- rock-salt ThN (Fm-3m): r2SCAN+SOC calculated energy band gap 0.00 eV
- Sb1 Sc2 Se1 (#62): HSE06 calculated energy band gap 0.00 eV
- Mg2CdS2Se (Cmc21): HSE06 calculated energy band gap 3.41 eV
- As2 Bi1 Cd2 O10 Sb1 (#1): vdW-DF calculated energy band gap 2.82 eV
- Bi2 Cd1 Mg1 Na1 Rb1 (#25): LDA calculated energy band gap 0.00 eV
- V-Cu-Ni compound V<sub>2</sub>CuNi<sub>5</sub> (#65): LDA calculated energy band gap 0.00 eV
- Ca-Mg-In compound Ca<sub>3</sub>MgIn<sub>4</sub> (#123): HSE06 calculated energy band gap 0.00 eV
- Y-Sc-Rh-Pt compound YScRhPt (#99), (110)-oriented surface, film thickness 4.7 Å: HSE12s calculated energy band gap 0.00 eV
- Cd1 Ge1 K2 Se4 (#121), (100)-oriented surface, film thickness 4.0 Å: r2SCAN+D3(BJ) calculated energy band gap 2.47 eV
- Ru-Sn compound RuSn<sub>8</sub> (#189): r2SCAN+SOC calculated energy band gap 0.00 eV
- Ba3SrCa4Bi4S2 (Amm2): MGGAC calculated energy band gap 1.18 eV
- LaZnAsN (R3m), (11-20) surface, 7.9 Å film: HSE06 calculated energy band gap 0.00 eV